1. 3C-SiC (space group F-43m), Ag on C's site, charge +3, no free-carrier scattering: PBEsol (partly with r2SCAN force constants) + T-matrix and Boltzmann transport (remark: the same calculation in r2SCAN missed its lab check on dopants that give free carriers; the defect's scattering is probably a little low; from a small supercell, whose images affect the defect strongly) critical defect concentration for a 10% drop in κL at 300 K 3.5e+18 cm^-3, critical defect concentration for a 50% drop in κL at 300 K 4.9e+19 cm^-3